Relaxed structures from a DFT study of Mn on In's site at the In core of the Lomer edge dislocation in InP (F-43m)

They can include metastable forms and reference structures, such as a clean host or a free molecule. Learned potentials proposed many of the starting structures, and made any amorphous part.

The defect in the dipole's cell (In279MnP280, net moment 4 μB), relaxed in r2SCAN:
560
Lattice="20.6708 -20.9767 -2.0937 20.6722 20.9767 2.0832 0 0 16.707" pbc="T T T"
P 11.028 -5.452 -0.081
In 20.706 -18.766 -0.005
P 22.864 -17.263 -0.007
P 18.731 -17.213 -0.005
In 21.258 -12.773 -0.005
In 25.393 -12.801 -0.006
In 17.203 -12.646 -0.003
In 13.131 -12.451 -0.001
P 23.342 -11.26 -0.006
P 27.552 -11.345 -0.006
P 19.278 -11.201 -0.004
P 11.022 -11.102 0
P 15.228 -11.097 -0.004
In 9.005 -6.904 -0.004
In 13.046 -6.91 0
In 17.158 -6.822 -0.01
In 21.18 -6.735 -0.008
In 25.345 -6.732 -0.007
In 29.579 -6.649 -0.007
In 33.809 -6.649 -0.008
P 6.974 -5.43 -0.009
P 15.073 -5.431 -0.009
P 19.1 -5.222 -0.008
P 23.22 -5.223 -0.006
P 27.407 -5.175 -0.006
P 35.98 -5.175 -0.008
P 31.694 -5.06 -0.006
In 9.661 -1.203 0.03
In 12.382 -1.2 0.037
In 1.577 -0.769 0.001
In 5.733 -0.847 0.005
In 16.311 -0.847 0.003
In 20.467 -0.769 -0.004
In 24.679 -0.737 -0.005
In 38.708 -0.737 -0.009
In 28.965 -0.649 -0.007
In 34.423 -0.649 -0.008
P 20.233 -20.21 2.084
In 23.124 -15.786 2.082
In 19.002 -15.745 2.084
P 21.111 -14.251 2.083
P 25.28 -14.312 2.082
P 17.117 -14.082 2.085
In 23.355 -9.756 2.082
In 27.544 -9.794 2.082
In 11.022 -9.7 2.091
In 15.209 -9.689 2.082
In 19.285 -9.75 2.082
P 8.935 -8.318 2.083
P 13.111 -8.321 2.086
P 25.445 -8.253 2.081
P 17.26 -8.247 2.079
P 21.304 -8.216 2.081
P 29.62 -8.204 2.081
In 11.024 -4.141 2.063
In 7.072 -4.021 2.084
In 14.974 -4.02 2.084
In 18.89 -3.765 2.085
In 23.009 -3.739 2.084
In 27.258 -3.662 2.083
In 36.13 -3.662 2.081
In 31.694 -3.509 2.082
P 9.076 -2.579 2.093
P 12.969 -2.578 2.096
P 5.263 -2.282 2.09
P 16.782 -2.281 2.087
P 20.875 -2.222 2.085
P 25.042 -2.209 2.083
P 38.346 -2.209 2.079
P 29.362 -2.117 2.082
P 34.025 -2.117 2.081
In 8.509 2.006 2.088
In 13.536 2.007 2.087
In 4.217 2.177 2.087
In 17.828 2.177 2.084
In 22.01 2.21 2.083
In 26.102 2.247 2.083
In 37.286 2.248 2.079
In 29.918 2.757 2.082
In 33.47 2.757 2.081
P 11.022 3.21 2.086
P 6.463 3.61 2.086
P 15.582 3.61 2.084
P 19.852 3.713 2.083
P 23.985 3.763 2.083
P 27.809 4.067 2.082
P 35.579 4.067 2.08
P 31.694 4.47 2.082
In 8.943 8.014 2.087
In 13.102 8.014 2.087
In 17.323 8.175 2.085
In 21.459 8.204 2.084
In 25.514 8.331 2.082
In 29.586 8.525 2.083
P 11.023 9.61 2.087
P 15.165 9.631 2.086
P 19.374 9.716 2.085
P 23.438 9.775 2.082
P 27.489 9.879 2.081
In 17.372 14.244 2.084
In 21.537 14.242 2.081
In 25.56 14.156 2.075
P 19.497 15.753 2.083
P 23.618 15.754 2.079
In 20.704 -18.764 4.173
P 22.861 -17.26 4.172
P 18.73 -17.21 4.173
In 21.258 -12.773 4.171
In 25.393 -12.802 4.17
In 17.204 -12.645 4.173
In 13.133 -12.451 4.175
P 23.343 -11.261 4.17
P 27.552 -11.346 4.17
P 19.279 -11.2 4.17
P 11.022 -11.104 4.179
P 15.229 -11.095 4.172
In 8.959 -6.916 4.174
In 13.086 -6.916 4.174
In 17.183 -6.834 4.173
In 21.195 -6.741 4.172
In 25.353 -6.735 4.171
In 33.806 -6.65 4.169
In 29.581 -6.65 4.17
P 11.022 -5.526 4.171
P 6.937 -5.435 4.175
P 15.107 -5.435 4.174
P 19.121 -5.229 4.173
P 23.233 -5.226 4.172
P 27.413 -5.175 4.171
P 35.975 -5.176 4.169
P 31.694 -5.06 4.17
In 9.654 -1.225 4.177
In 12.39 -1.225 4.181
In 1.572 -0.768 4.178
In 5.729 -0.848 4.177
In 16.315 -0.848 4.175
In 20.472 -0.768 4.173
In 24.683 -0.737 4.172
In 38.705 -0.737 4.168
In 28.966 -0.648 4.17
In 34.422 -0.648 4.169
P 7.938 0.618 4.176
P 14.106 0.619 4.175
P 3.757 0.735 4.177
P 18.287 0.735 4.173
P 22.482 0.766 4.172
P 26.698 0.825 4.172
P 36.69 0.826 4.168
P 30.577 1.374 4.17
P 32.811 1.375 4.17
In 11.022 4.807 4.175
In 6.654 5.104 4.175
In 15.391 5.104 4.173
In 19.592 5.19 4.172
In 23.714 5.232 4.171
In 27.697 5.503 4.17
In 35.692 5.503 4.169
In 31.694 5.825 4.171
P 8.92 6.446 4.175
P 13.125 6.446 4.174
P 17.436 6.665 4.173
P 21.606 6.725 4.171
P 25.599 6.895 4.17
P 29.588 7.132 4.171
P 33.8 7.132 4.17
In 11.023 11.173 4.175
In 15.173 11.182 4.174
In 19.362 11.22 4.172
In 23.433 11.227 4.168
In 27.51 11.29 4.166
P 17.272 12.723 4.173
P 25.457 12.73 4.164
P 13.097 12.773 4.174
P 21.413 12.761 4.169
In 19.708 17.237 4.174
In 23.827 17.211 4.173
P 21.842 18.754 4.173
P 20.233 -20.21 6.261
In 23.123 -15.784 6.261
In 19.002 -15.743 6.262
P 25.279 -14.31 6.26
P 21.11 -14.249 6.262
P 17.117 -14.08 6.263
In 19.292 -9.756 6.262
In 23.36 -9.759 6.26
In 27.546 -9.796 6.259
In 11.022 -9.694 6.263
In 15.214 -9.693 6.262
P 8.925 -8.322 6.263
P 13.119 -8.322 6.263
P 17.269 -8.255 6.262
P 25.449 -8.255 6.259
P 21.31 -8.22 6.261
P 29.621 -8.205 6.258
In 11.022 -4.125 6.264
In 7.066 -4.019 6.264
In 14.978 -4.019 6.263
In 18.894 -3.766 6.261
In 23.012 -3.74 6.26
In 27.26 -3.662 6.259
In 36.128 -3.663 6.257
In 31.694 -3.509 6.258
P 9.07 -2.576 6.263
P 12.974 -2.576 6.266
P 5.258 -2.281 6.265
P 16.786 -2.28 6.262
P 20.878 -2.222 6.261
P 25.044 -2.208 6.26
P 38.344 -2.208 6.256
P 29.363 -2.117 6.259
P 34.025 -2.117 6.257
In 8.506 2.01 6.264
In 13.538 2.01 6.263
In 4.213 2.181 6.266
In 17.831 2.181 6.262
In 22.011 2.213 6.261
In 26.102 2.248 6.26
In 37.286 2.249 6.257
In 29.918 2.757 6.259
In 33.47 2.757 6.259
P 11.022 3.212 6.263
P 6.46 3.613 6.264
P 15.585 3.613 6.263
P 19.855 3.717 6.262
P 23.986 3.766 6.261
P 27.809 4.068 6.259
P 35.578 4.068 6.258
P 31.694 4.47 6.259
In 8.943 8.013 6.263
In 13.102 8.012 6.263
In 17.323 8.174 6.261
In 21.458 8.203 6.259
In 25.513 8.332 6.258
In 29.583 8.525 6.26
P 11.023 9.609 6.263
P 15.164 9.631 6.262
P 19.373 9.715 6.26
P 23.438 9.777 6.257
P 27.488 9.882 6.255
In 25.534 14.143 6.258
In 17.364 14.241 6.262
In 21.521 14.236 6.261
P 23.595 15.748 6.26
P 19.483 15.751 6.261
In 25.393 -12.801 8.349
P 23.343 -11.26 8.35
P 27.552 -11.345 8.348
P 11.022 -11.103 8.348
In 21.195 -6.741 8.349
In 25.353 -6.735 8.348
In 29.581 -6.65 8.347
In 33.806 -6.65 8.346
P 19.121 -5.229 8.349
P 23.233 -5.226 8.349
P 27.413 -5.175 8.348
P 35.974 -5.176 8.346
P 31.694 -5.06 8.347
In 9.654 -1.225 8.348
In 16.315 -0.848 8.35
In 20.472 -0.768 8.349
In 24.683 -0.737 8.348
In 38.705 -0.737 8.345
In 28.966 -0.648 8.348
In 34.422 -0.648 8.346
P 22.482 0.766 8.349
P 26.698 0.825 8.349
P 36.69 0.826 8.345
P 30.577 1.374 8.347
P 32.811 1.374 8.347
In 23.715 5.234 8.349
In 27.695 5.503 8.348
In 35.693 5.503 8.346
In 31.694 5.826 8.347
P 25.599 6.897 8.348
P 29.587 7.132 8.348
P 33.801 7.132 8.346
In 19.357 11.217 8.35
In 23.424 11.221 8.348
In 27.503 11.283 8.347
P 25.447 12.722 8.347
P 21.406 12.757 8.349
In 19.705 17.237 8.35
In 23.823 17.211 8.349
P 21.838 18.755 8.349
In 20.706 -18.766 8.35
P 22.864 -17.262 8.35
P 18.731 -17.212 8.35
In 21.258 -12.771 8.351
In 17.203 -12.644 8.352
In 13.133 -12.451 8.351
P 19.278 -11.199 8.353
P 15.228 -11.094 8.354
In 8.958 -6.916 8.352
In 13.085 -6.916 8.352
In 17.183 -6.833 8.352
P 11.021 -5.526 8.356
P 6.937 -5.436 8.353
P 15.107 -5.435 8.353
In 12.39 -1.226 8.352
In 1.572 -0.768 8.354
In 5.729 -0.848 8.352
P 7.938 0.619 8.352
P 14.106 0.618 8.351
P 3.757 0.735 8.354
P 18.287 0.735 8.35
In 11.022 4.808 8.351
In 6.653 5.105 8.353
In 15.391 5.104 8.352
In 19.593 5.192 8.351
P 8.92 6.447 8.352
P 13.125 6.447 8.352
P 17.436 6.666 8.352
P 21.606 6.728 8.35
In 11.023 11.172 8.351
In 15.17 11.181 8.351
P 17.268 12.721 8.351
P 13.096 12.772 8.351
P 20.237 -20.213 10.439
In 23.124 -15.784 10.437
In 19.002 -15.744 10.438
P 21.11 -14.25 10.438
P 25.279 -14.31 10.437
P 17.117 -14.082 10.439
In 23.355 -9.756 10.438
In 27.544 -9.794 10.437
In 11.022 -9.7 10.436
In 15.207 -9.687 10.444
In 19.284 -9.749 10.442
P 8.933 -8.32 10.442
P 13.11 -8.319 10.443
P 25.445 -8.253 10.438
P 17.259 -8.246 10.447
P 21.303 -8.215 10.441
P 29.619 -8.204 10.436
In 7.07 -4.021 10.443
In 14.972 -4.021 10.443
In 18.889 -3.765 10.437
In 23.008 -3.739 10.437
In 27.258 -3.662 10.436
In 36.13 -3.663 10.434
In 31.694 -3.509 10.435
P 9.074 -2.578 10.432
P 12.967 -2.579 10.436
P 5.261 -2.282 10.44
P 16.781 -2.281 10.437
P 20.874 -2.222 10.438
P 25.041 -2.209 10.437
P 38.346 -2.209 10.433
P 29.362 -2.117 10.436
P 34.025 -2.117 10.434
In 8.508 2.008 10.439
In 13.536 2.006 10.439
In 4.216 2.178 10.443
In 17.828 2.178 10.439
In 22.01 2.211 10.438
In 26.101 2.247 10.438
In 37.287 2.248 10.434
In 29.917 2.757 10.435
In 33.47 2.757 10.435
P 11.022 3.211 10.441
P 6.462 3.611 10.443
P 15.582 3.61 10.442
P 19.852 3.714 10.44
P 23.985 3.764 10.438
P 27.809 4.067 10.436
P 35.579 4.067 10.435
P 31.694 4.47 10.435
In 8.943 8.014 10.441
In 13.102 8.014 10.44
In 17.323 8.176 10.439
In 21.459 8.205 10.439
In 25.513 8.332 10.438
In 29.583 8.526 10.435
P 11.023 9.61 10.441
P 15.164 9.631 10.44
P 19.373 9.716 10.44
P 23.438 9.778 10.44
P 27.488 9.882 10.439
In 25.533 14.143 10.437
In 17.363 14.241 10.439
In 21.521 14.235 10.438
P 23.595 15.747 10.437
P 19.483 15.751 10.438
In 11.021 -4.14 10.464
In 20.707 -18.764 12.526
P 22.863 -17.261 12.525
P 18.731 -17.212 12.526
In 21.258 -12.773 12.526
In 25.393 -12.801 12.525
In 17.203 -12.646 12.528
In 13.131 -12.451 12.528
P 23.342 -11.26 12.526
P 27.552 -11.345 12.525
P 19.278 -11.201 12.528
P 11.022 -11.101 12.527
P 15.227 -11.097 12.529
In 9 -6.908 12.528
In 13.041 -6.906 12.529
In 17.156 -6.821 12.536
In 21.179 -6.734 12.529
In 25.344 -6.732 12.526
In 29.578 -6.649 12.524
In 33.809 -6.649 12.524
P 6.972 -5.431 12.536
P 15.071 -5.431 12.537
P 19.098 -5.222 12.531
P 23.22 -5.223 12.527
P 27.407 -5.175 12.525
P 35.98 -5.175 12.523
P 31.694 -5.06 12.523
In 9.658 -1.2 12.494
In 12.379 -1.203 12.498
In 1.577 -0.769 12.53
In 5.733 -0.847 12.524
In 16.309 -0.847 12.522
In 20.467 -0.769 12.526
In 24.679 -0.737 12.525
In 38.708 -0.737 12.522
In 28.965 -0.649 12.525
In 34.423 -0.649 12.523
P 7.928 0.622 12.533
P 14.112 0.618 12.534
P 3.76 0.731 12.534
P 18.283 0.731 12.53
P 22.478 0.763 12.527
P 26.695 0.823 12.526
P 36.692 0.824 12.522
P 30.577 1.373 12.524
P 32.811 1.373 12.523
In 11.022 4.809 12.527
In 6.654 5.107 12.529
In 15.391 5.106 12.527
In 19.592 5.192 12.527
In 23.714 5.233 12.526
In 27.696 5.504 12.524
In 35.691 5.504 12.523
In 31.694 5.825 12.524
P 8.92 6.447 12.529
P 13.125 6.447 12.528
P 17.436 6.666 12.528
P 21.606 6.726 12.527
P 25.599 6.895 12.525
P 29.588 7.132 12.524
P 33.8 7.132 12.522
In 11.023 11.173 12.529
In 15.172 11.183 12.529
In 19.361 11.22 12.529
In 23.432 11.228 12.529
In 27.508 11.288 12.529
P 17.271 12.723 12.529
P 25.456 12.73 12.531
P 13.097 12.773 12.529
P 21.412 12.761 12.529
In 19.708 17.237 12.526
In 23.826 17.211 12.524
P 21.841 18.754 12.525
P 11.02 -5.452 12.608
P 20.237 -20.214 14.613
In 23.124 -15.784 14.614
In 19.002 -15.744 14.615
P 21.11 -14.251 14.614
P 25.279 -14.31 14.613
P 17.117 -14.082 14.616
In 19.285 -9.752 14.615
In 23.355 -9.756 14.614
In 27.544 -9.794 14.613
In 11.022 -9.698 14.617
In 15.204 -9.689 14.616
P 8.934 -8.318 14.617
P 13.111 -8.319 14.617
P 17.26 -8.252 14.616
P 25.444 -8.253 14.613
P 21.303 -8.217 14.614
P 29.619 -8.204 14.612
Mn 11.021 -4.203 14.617
In 7.244 -4.014 14.616
In 14.799 -4.015 14.618
In 18.808 -3.76 14.615
In 22.975 -3.736 14.614
In 27.246 -3.662 14.613
In 36.142 -3.662 14.611
In 31.694 -3.511 14.612
P 9.335 -2.62 14.614
P 12.707 -2.621 14.622
P 5.389 -2.3 14.618
P 16.653 -2.3 14.615
P 20.817 -2.232 14.614
P 25.019 -2.213 14.614
P 38.368 -2.213 14.61
P 29.356 -2.12 14.612
P 34.031 -2.12 14.611
In 8.508 2.014 14.617
In 13.536 2.014 14.616
In 4.217 2.182 14.619
In 17.828 2.182 14.615
In 22.009 2.212 14.614
In 26.102 2.248 14.613
In 37.286 2.249 14.61
In 29.918 2.757 14.612
In 33.47 2.757 14.611
P 11.022 3.213 14.617
P 6.461 3.615 14.618
P 15.583 3.614 14.616
P 19.852 3.716 14.615
P 23.985 3.764 14.614
P 27.809 4.068 14.612
P 35.578 4.068 14.611
P 31.694 4.47 14.612
In 8.943 8.014 14.618
In 13.102 8.014 14.617
In 17.323 8.176 14.616
In 21.459 8.204 14.615
In 25.514 8.331 14.614
In 29.586 8.525 14.612
P 11.023 9.61 14.617
P 15.164 9.632 14.617
P 19.374 9.716 14.616
P 23.438 9.776 14.614
P 27.489 9.88 14.614
In 17.372 14.244 14.617
In 21.536 14.242 14.618
In 25.559 14.155 14.621
P 19.496 15.753 14.617
P 23.616 15.754 14.618
P 7.93 0.62 16.7
P 14.114 0.621 16.7
P 3.76 0.731 16.704
P 18.284 0.731 16.7
P 22.478 0.763 16.701
P 26.696 0.824 16.701
P 36.692 0.824 16.698
P 30.577 1.373 16.7
P 32.811 1.373 16.7
In 11.022 4.809 16.707
In 6.654 5.107 16.707
In 15.391 5.106 16.705
In 19.592 5.192 16.703
In 23.715 5.232 16.702
In 27.697 5.504 16.701
In 35.691 5.504 16.699
In 31.694 5.825 16.701
P 8.92 6.447 16.706
P 13.125 6.447 16.705
P 17.436 6.666 16.704
P 21.606 6.726 16.703
P 25.6 6.895 16.701
P 29.589 7.132 16.701
P 33.8 7.132 16.7
In 11.023 11.173 16.706
In 15.173 11.183 16.705
In 19.362 11.22 16.704
In 23.432 11.225 16.702
In 27.513 11.288 16.702
P 17.272 12.723 16.704
P 25.457 12.725 16.701
P 13.097 12.773 16.705
P 21.413 12.76 16.703
In 19.741 17.24 16.703
In 23.908 17.217 16.702
P 21.898 18.745 16.703
